{"compound": "orthorhombic AlY", "space_group": "Cmcm", "system": "randomly distributed Y vacancies, 6.2 defects per 100 lattice sites, i.e. 12% of the Y sublattice", "method": "GGA-PBEsol", "remark": "even the perfect host changes shape in PBEsol, so it may not keep this structure; the lattice partly rebuilt itself on relaxing; a cell changed shape, which a film might not allow", "typical dNN(Y–Y) [Å]": 3.42, "typical distance d(Y–Al) to the closest Al atom [Å]": 2.99, "typical dNN(Al–Al) [Å]": 2.68}